Calculated properties

We ran GGA-PBE on Ba3BiN (Pm-3m) and found that its calculated energy gap is 0.00 eV.